First-principles data

r²SCAN+SOC predicts that a neutral Ag vacancy (site 2 of 3) in PdAu4Ag5 (P4/mmm) (40-atom cell, from the pure elements) (remark: doubtful: it includes the strain energy of another functional's geometry) has an E_f of 1.17 eV.